Calculated properties

We ran r2SCAN meta-GGA on CoSi2 on AlGaAs2(001) and found that its specific interfacial energy is 1.59 J/m^2.
We ran r2SCAN meta-GGA on CoSi₂/BAs (001) and found that its specific interfacial energy is 1.62 J/m^2.
When Nb on CdS(000-1) is calculated with r2SCAN meta-GGA, the specific interfacial energy is -0.491 J/m^2.
When Li on GaAs(001) is calculated with r2SCAN meta-GGA, the specific interfacial energy is -2.30 J/m^2.
When K/GaSb (001) is calculated with r2SCAN meta-GGA, the specific interfacial energy is -0.655 J/m^2.
When Cd/Ge (110) is calculated with r2SCAN meta-GGA, the specific interfacial energy is 0.637 J/m^2.
We ran r2SCAN meta-GGA on Sc₃Si₅/GaAs (001) and found that its specific interfacial energy is 0.331 J/m^2.
When Cd/Si (110) is calculated with r2SCAN meta-GGA, the specific interfacial energy is 0.808 J/m^2.
When Hf₃Si₂/InP (110) is calculated with r2SCAN meta-GGA, the specific interfacial energy is 0.465 J/m^2.
When CoSi/Si (111) is calculated with r2SCAN meta-GGA, the specific interfacial energy is 1.52 J/m^2.
We ran r2SCAN meta-GGA on TiGe₂/AlSb (001) and found that its specific interfacial energy is 1.12 J/m^2.
When Dy/GaP (001) is calculated with r2SCAN meta-GGA, the specific interfacial energy is -3.96 J/m^2.
We ran r2SCAN meta-GGA on Be/InAs (110) and found that its specific interfacial energy is 1.71 J/m^2.
We ran r2SCAN meta-GGA on Sr5Ge3 on Ge(111) and found that its specific interfacial energy is 0.133 J/m^2.
We ran r2SCAN meta-GGA on Ni₂Si/ZnS (110) and found that its specific interfacial energy is 1.26 J/m^2.
When Au/ZnTe (001) is calculated with r2SCAN meta-GGA, the specific interfacial energy is 0.669 J/m^2.
When GdSi/CdTe (001) is calculated with r2SCAN meta-GGA, the specific interfacial energy is -0.136 J/m^2.
We ran r2SCAN meta-GGA on Y₃Si₅/AlGaAs₂ (110) and found that its specific interfacial energy is 0.0985 J/m^2.
When Pt on GaSb(110) is calculated with r2SCAN meta-GGA, the specific interfacial energy is -1.54 J/m^2.
We ran r2SCAN meta-GGA on Al on Si(110) and found that its specific interfacial energy is 1.05 J/m^2.
We ran r2SCAN meta-GGA on V on Ge(111) and found that its specific interfacial energy is 0.148 J/m^2.
When Cr/CdS (0001) is calculated with r2SCAN meta-GGA, the specific interfacial energy is 1.09 J/m^2.
We ran r2SCAN meta-GGA on Ba/InP (001) and found that its specific interfacial energy is -2.13 J/m^2.
We ran r2SCAN meta-GGA on Bi on SiGe(001) and found that its specific interfacial energy is 0.531 J/m^2.
We ran r2SCAN meta-GGA on PtGe/GaSb (110) and found that its specific interfacial energy is 0.476 J/m^2.
We ran r2SCAN meta-GGA on ScGe/SiGe (001) and found that its specific interfacial energy is 0.896 J/m^2.
When α-FeSi2 on ZnTe(001) is calculated with r2SCAN meta-GGA, the specific interfacial energy is 1.73 J/m^2.
We ran r2SCAN meta-GGA on Zr on GaAs(001) and found that its specific interfacial energy is -1.93 J/m^2.
We ran r2SCAN meta-GGA on CoSi₂/Si (111) and found that its specific interfacial energy is 0.641 J/m^2.
When K/InGaAs₂ (110) is calculated with r2SCAN meta-GGA, the specific interfacial energy is -0.454 J/m^2.
When PtSi on InP(001) is calculated with r2SCAN meta-GGA, the specific interfacial energy is 0.736 J/m^2.
When HfC on InP(001) is calculated with r2SCAN meta-GGA, the specific interfacial energy is 0.664 J/m^2.